DFT results

Mo2S3Se (space group P3m1), +1.5% uniaxial strain along [1-100] | MACE-MPA-0+D3(BJ) (machine-learned potential) (remark: without LO-TO splitting) | highest zone-center phonon frequency: 473 cm-1
SnInSc6C2 (space group Fm-3m, no. 225) | PBE | volume: 19 Å³/atom